When the reaction MoO2Br2* + SiI3* → MoO2Br* + SiBrI3* on Si-terminated tetragonal MoSi2(112) is calculated with rev-vdW-DF2 (remark: further bonds break past the saddle), the Mo-Br bond length in the transition state (breaking bond) is 3.45 Å, the length of the forming Br-Si bond in the transition state is 2.93 Å, the imaginary frequency of the transition state (magnitude, rigid slab) is 72 1/cm, the total net Bader charge of the adsorbed species in the TS geometry is -2.33 e and the zero-point vibrational energy correction to the forward reaction barrier is -0.02 eV.